Simulation summary

MnFe3Ni8 (Fmmm), +3% shear strain between [001] and [010] by EV93 => theoretical Eg 0.00 eV